DFT results

DFT-PBEsol gives trigonal Ge2SeSnTe2 (#156) (+1.5% biaxial strain in the (0001) plane) a cell volume per atom of 26.6 Å³/atom.
DFT-PBE gives Zr4CN3 (Pm-3m) (at 7.5 GPa) a density of states N(E) averaged over approximately EF ± 0.2 eV of 0.283 states/eV per atom.
PBE+U gives Gd3Y2Zn2 (P63/mmc) a lattice parameter a of 9.533 Å and a unit-cell edge length c of 9.896 Å.
PBE+U predicts that EuNdNi12P7 (P-6) has a cell volume per atom of 12.7 Å³/atom.